Calculated properties

| formula | symmetry | functional | net magnetic moment [μB per atom] |
|---|---|---|---|
| K7Na8MoC16 | #6 | r2SCAN | 0.16 |